DFT results

Crystal	System	Method	Remark	Increase in s-electron count within the atomic sphere relative to the same atom without the defect
low-density amorphous InGaZnO4 (5.24 g/cm³)	In atom (with a share of the trapped electrons; neighbours O at 2.03, 2.19 and 2.20 Å; nearest metal In at 2.77 Å; 1.98 Å from the defect) at an O vacancy (charge 0; the missing O was bonded to 3 In and 1 Zn; nearest metals In at 1.5 Å, In at 2.0 Å, Zn at 2.8 Å, In at 2.8 Å and In at 3.3 Å)	r2SCAN	a learned potential made the glass	0.14